Computed values

According to GGA-PBEsol, Ti10Ga3Sb3 [Fmm2, #42] has a density of 6.50 g cm⁻³, a decomposition energy (negative if stable) of -2 meV atom⁻¹ and a density of states at the Fermi energy of 0.75 per eV per atom. At the r2SCAN+U level, Nd2CoPtO6 [P21/c] shows a density of 8.62 g cm⁻³ and a decomposition energy (negative if stable) of -30 meV atom⁻¹. According to r²SCAN, Y3Ga3Si [Imm2] has a density of 5.42 g cm⁻³, a decomposition energy (negative if stable) of 33 meV atom⁻¹, an atomization energy per atom of 4.44 eV atom⁻¹ and a density of states at the Fermi energy of 0.44 per eV per atom. At the GGA-PBEsol level, Ni2SbTe [P-6m2] shows a density of 8.81 g cm⁻³, a decomposition energy (negative if stable) of 13 meV atom⁻¹ and a density of states at the Fermi energy of 0.61 per eV per atom. At the r²SCAN level, Ba2Ag3In [Cm, #8] shows a density of 6.75 g cm⁻³, a decomposition energy (negative if stable) of 52 meV atom⁻¹, an atomization energy per atom of 2.84 eV atom⁻¹ and a density of states at the Fermi energy of 0.48 per eV per atom. At the r²SCAN level, V3CP [Cmcm, #63] shows a density of 5.81 g cm⁻³, a decomposition energy (negative if stable) of 11 meV atom⁻¹, an atomization energy per atom of 5.80 eV atom⁻¹ and a density of states at the Fermi energy of 0.69 per eV per atom. According to r²SCAN, HoCoSn [Pnma] has a density of 9.20 g cm⁻³, a decomposition energy (negative if stable) of 39 meV atom⁻¹ and a density of states at the Fermi energy of 0.52 per eV per atom. According to GGA-PBEsol, Y3RuGe2 [Pnma, #62] has a density of 6.38 g cm⁻³, a decomposition energy (negative if stable) of 36 meV atom⁻¹ and a density of states at the Fermi energy of 0.68 per eV per atom.